Computed values

copper dialuminide (CuAl₂) (space group I4/mcm), random distribution of Mg on the Al sublattice, 18% of Al sites, equivalent to 11.9 per 100 total lattice sites by PBEsol => minimum Mg–Mg nearest-neighbor distance 2.87 Å, closest Mg···Cu contact 2.57 Å, closest Mg···Al contact 2.81 Å, minimum Cu–Cu nearest-neighbor distance 2.37 Å, closest Cu···Al contact 2.47 Å, minimum Al–Al nearest-neighbor distance 2.67 Å
molybdenum (Mo) (space group Im3̄m), random distribution of Mg on the Mo sublattice, concentration of 6.0 per 100 host sites by PBEsol => minimum Mg–Mg nearest-neighbor distance 2.70 Å, closest Mg···Mo contact 2.72 Å, minimum Mo–Mo nearest-neighbor distance 2.57 Å